[GFN1-xTB (tight binding)] SnSi2 [No. 225]: E − E(P-3m1) = 719.4 meV/atom
[DFT-PBEsol] ordered Si0.5Sn0.5 [No. 186]: E − E(P-3m1) = -76.34 meV/atom
[revPBE] 2H-Si0.5Ge0.5: E − E(P-3m1) = 10.51 meV/atom
[DFT-PBE] CuAl3 [Pm-3m] (remark: doubtful: it includes the strain energy of another functional's geometry): E − E(P-3m1) = -11.10 meV/atom
[PET-OMat-S (machine-learned potential)] ScAlN2 [I41/amd]: E − E(P-3m1) = 35.93 meV/atom
[DFT-PBE] TaTi [No. 221] (remark: doubtful: it includes the strain energy of another functional's geometry): E − E(P-3m1) = -35.34 meV/atom
[rSCAN] LiSbS2 [No. 15] (remark: doubtful: it includes the strain energy of another functional's geometry): E − E(P-3m1) = -69.52 meV/atom
[GFN1-xTB (tight binding)] BiSe [F-43m]: E − E(P-3m1) = 629.1 meV/atom